formula; symmetry; case; theory; remark; result
α-cristobalite SiO2 (101) with silanol number αOH = 4.9 nm⁻² (single silanols); -; "O atom (in C9H17N2O3Ti; bonded to O and C; accepting an H bond from O) of the adsorbed product of the step O-Ti(C5H5)(NMe2)2* + O3 → O-Ti(NMe2)2(C5H5O3)* (earlier: TiCp(NMe2)3 binds at O-H and loses NMe2 as HNMe2), areal coverage of 0.61 per square nanometer"; r²SCAN on r²SCAN+rVV10 geometries; the product may have lower forms; Bader charge of O (ground state) -0.57 e
ordered Hf0.5Zr0.5O2; Pc; C(O)–Sc(Hf) center, polar orthorhombic polymorph, (001) planes occupied alternately by hafnium and zirconium, defect of net charge +1 at the oxygen position 2.04 to 2.13 Å from 2 Hf and 2.17 Å from 1 Zr; r2SCAN; the ground state's spin is unsure; "Bader charge of O (one atom 5.1 Å from the defect's centre) -1.33 e; Bader charge of Zr (one atom 5.4 Å from the defect's centre) 2.67 e; Bader charge of O (one atom 6.0 Å from the defect's centre) -1.32 e"